DFT results

tetragonal Sr2MgCu4Ga3 [P-4m2] by r2SCAN meta-GGA -> Mg quadrupolar coupling magnitude 3.13 MHz, highest nuclear quadrupole resonance frequency of magnesium 0.940 MHz